First-principles data

Calculations on Co$_{5}$Y$_{2}$As$_{2}$ (P4/mmm, no. 123) (on the lattice of Y2Co5P2) with r2SCAN meta-GGA yield a net moment of 0.43 μB per atom.

Experimentally, unstrained Mo5Ge3 (W5Si3 type, I4/mcm) has a = 9.837, c = 4.973 Å. Calculations on Mo$_{5}$Ge$_{3}$ (I4/mcm, no. 140) (-1.5% uniaxial strain along [110]) with r2SCAN meta-GGA yield a lattice constant a of 9.798 Å, a lattice constant c of 4.978 Å, a density of 9.698 g/cm³, a mean distance to the nearest neighbour of 2.548 Å, a shortest distance from Ge to its first shell of neighbours of 2.489 Å and a longest distance from Ge to its first shell of neighbours of 2.833 Å.

With PET-OMat-S+D3(BJ) (machine-learned potential), we obtain for Al$_{2}$Mg$_{2}$Se$_{5}$ (P-3m1, no. 164) (+1.5% shear strain between [1-100] and [0001]) an energy relative to the unstrained cell of 0.173 meV/atom and a shear stress of 0.152 GPa.

Calculations on CrTiAs$_{2}$ (Pmc2$_{1}$, no. 26) with HSE06 hybrid DFT yield a calculated band gap of 0.00 eV.

Calculations on SnIn$_{6}$Ag (P4/mmm, no. 123) with MACE-MPA-0 (machine-learned potential) yield an elastic constant C44 of 7.54 GPa, a Poisson's ratio (Hill average) of 0.430, a longitudinal speed of sound in a polycrystal of 2.531 km/s, a transverse speed of sound in a polycrystal of 0.886 km/s and an elastic Debye temperature of 101.5 K.

With HISS+SOC, we obtain for V$_{3}$Ge (Cmcm, no. 63) a density of states within about 0.2 eV of the Fermi level of 0.439 states/eV per atom.

With r2SCAN meta-GGA, we obtain for ordered Cd$_{0.25}$Zn$_{0.75}$O (R-3m, no. 166) a lattice constant a of 3.094 Å, a lattice constant c of 30.64 Å, a density of 7.305 g/cm³ and a mean distance to the nearest neighbour of 2.172 Å.

Calculations on Ba$_{3}$Ge$_{4}$ (Immm, no. 71) (at 6 GPa) with r2SCAN meta-GGA yield a lattice constant a of 4.111 Å, a lattice constant b of 4.866 Å, a lattice constant c of 18.94 Å, a density of 6.157 g/cm³, a mean distance to the nearest neighbour of 2.849 Å and a shortest distance from Ge to its first shell of neighbours of 2.477 Å.

With DFT (PBEsol), we obtain for Ti2Si2O7 (C2/m) a density of 3.612 g/cm³, a lattice constant a of 6.321 Å, a lattice constant b of 8.111 Å, a lattice constant c of 4.831 Å, a β of the conventional cell of 101.6 ° and a mean distance from the Ti site to its 6 nearest neighbours of 2.061 Å.

Calculations on SnPSe$_{2}$ (P2$_{1}$/m, no. 11) with DFT (PBEsol) yield a volume of 24.6 Å³ per atom.

Calculations on Zn$_{3}$Hg$_{2}$MgCaS$_{7}$ (Cm, no. 8) with DFT (PBEsol) yield a volume of 22.7 Å³ per atom.

Calculations on VTi$_{4}$N$_{4}$ (I4/m, no. 87) with DFT (PBEsol) yield a density of states within about 0.2 eV of the Fermi level of 0.468 states/eV per atom, a shear modulus (Hill average) of 164.3 GPa, a Young's modulus (Hill average) of 406.0 GPa, an elastic constant C11 of 496.9 GPa, an elastic constant C12 of 162.0 GPa and an elastic constant C13 of 110.9 GPa.

Calculations on GaZnTi$_{2}$ (P4/mmm, no. 123) (+2.4% biaxial strain in the (001) plane) with WC yield a calculated band gap of 0.00 eV.

Calculations on Zr2TiS2Se4 (P3m1) (-1% biaxial strain in the (0001) plane) with r2SCAN+D3(BJ)-ATM (remark: doubtful: the gap is so narrow that the bands may be crossed or inverted) yield a calculated band gap of 0.06 eV.

With r2SCAN-L, we obtain for CuPt$_{4}$Ti (F-43m, no. 216) (on the lattice of TiCo4Cu) a density of states within about 0.2 eV of the Fermi level of 0.511 states/eV per atom.

With DFT (PBEsol), we obtain for NaYSSe (R3m) (+4.5% shear strain between [0001] and [1-100]) a median energy of the optical transitions of 5.555 eV, an energy relative to the unstrained cell of 3.939 meV/atom and a shear stress of 1.224 GPa.

With HSEsol+SOC, we obtain for InZn$_{2}$Sb$_{2}$ (I4/mmm, no. 139) a calculated band gap of 0.00 eV.

In experiments on CBrN (Pmmn), the formation enthalpy is 33.58 kcal/mol (298 K). With r2SCAN+D3(BJ), we obtain for CBrN (Pmmn, no. 59) an energy of formation of 0.38 eV per atom.

Calculations on InRu$_{2}$Pa (Fm-3m, no. 225) with DFT (PBEsol) yield a longitudinal speed of sound in a polycrystal of 4.199 km/s, a transverse speed of sound in a polycrystal of 1.402 km/s and an elastic Debye temperature of 181.3 K.

With PET-OMat-S (machine-learned potential), we obtain for Cu$_{3}$Ni$_{4}$Co (Cmmm, no. 65) (remark: without LO-TO splitting) a top optical phonon of 278 cm⁻¹.

Calculations on CNAS (Ca$_{3}$Al$_{3}$Si$_{2}$NbO$_{14}$) with r2SCAN meta-GGA yield an elastic constant C33 of 241.0 GPa, an elastic constant C44 of 52.07 GPa, a Poisson's ratio (Hill average) of 0.304, a longitudinal speed of sound in a polycrystal of 7.218 km/s, a transverse speed of sound in a polycrystal of 3.830 km/s and an elastic Debye temperature of 558.2 K.

Calculations on VNb$_{2}$TaN$_{4}$ (Pmm2, no. 25) (at 9 GPa) with DFT (PBEsol) yield a calculated band gap of 0.00 eV.

Calculations on ordered Zn$_{0.25}$Cd$_{0.375}$Hg$_{0.375}$Se$_{0.25}$Te$_{0.75}$ (P1, no. 1) with DFT (PBEsol) yield a volume of 31.3 Å³ per atom.

Calculations on Pd$_{3}$Cu$_{5}$Ni (Imm2, no. 44) with SevenNet-0 (machine-learned potential) (remark: without LO-TO splitting) yield a top optical phonon of 208 cm⁻¹.

With SevenNet-0 (machine-learned potential), we obtain for TaScBa$_{2}$O$_{6}$ (P4/mmm, no. 123) a shear modulus (Hill average) of 87.02 GPa, a Young's modulus (Hill average) of 216.2 GPa, an elastic constant C11 of 284.5 GPa, an elastic constant C12 of 86.48 GPa, an elastic constant C13 of 77.43 GPa and an elastic constant C33 of 216.6 GPa.

With HSE06 hybrid DFT, we obtain for Pb$_{3}$NiBa (I4mm, no. 107) (remark: without LO-TO splitting) a top optical phonon of 163 cm⁻¹.

With HSEsol+SOC, we obtain for Al$_{5}$NiRu$_{5}$Nb (I-4m2, no. 119) a calculated band gap of 0.00 eV.

With r2SCAN+D3(BJ), we obtain for α-Bi2SeO5 (Aem2) (+1.8% shear strain between [001] and [100]) a calculated smallest direct gap of 3.402 eV.

Calculations on Au$_{3}$RhKC$_{6}$N$_{6}$ (P312, no. 149) with HSEsol yield a calculated band gap of 0.00 eV.

With r2SCAN meta-GGA, we obtain for Cu$_{7}$V (Fm-3m, no. 225) a bulk modulus of 151 GPa.

With DFT (PBEsol), we obtain for GaFe$_{12}$Ge$_{3}$ (Imm2, no. 44) (spins alternating (010) planes) a volume of 11.2 Å³ per atom.

With SCAN, we obtain for ordered Sn$_{0.5}$Ge$_{0.5}$Se (Pmmm, no. 47) (remark: doubtful: it includes the strain energy of another functional's geometry) an energy relative to the C2/m order of 21.51 meV/atom.